Computed values

With r2SCAN, we obtain for a (01-12)-oriented surface of PaTe in R-3m an electron work function of 3.0 eV.